Simulation summary

compound  method  remark  ΔH‡(298 K) relative to separated reactants on the singlet surface [kJ/mol]
bimolecular gas-phase exchange BBr₂CH₂CH₃ + Zn(C₂H₅)₂ → BBr(CH₂CH₃)₂ + Zn(C₂H₅)Br  PBE0-D3(BJ)//ωB97X-D3(BJ)  not checked against measurements  -3.9
the gas-phase ligand exchange Sn(CH3)Cl3 + Al(CH3)3 → Sn(CH3)2Cl2 + Al(CH3)2Cl  r2SCAN-D4//ωB97X-D3(BJ)  not checked against measurements  -8.8